Simulation summary

Formula  Symmetry  Theory  Voigt–Reuss–Hill shear modulus [GPa]  VRH Young's modulus [GPa]  Elastic stiffness constant C11 [GPa]  Elastic stiffness constant C12 [GPa]  Elastic stiffness constant C13 [GPa]  Elastic stiffness constant C33 [GPa]
V2Re  P-3m1  PET-MAD-S 1.6 (machine-learned potential)  77.78  205.0  285.1  126.9  146.7  280.3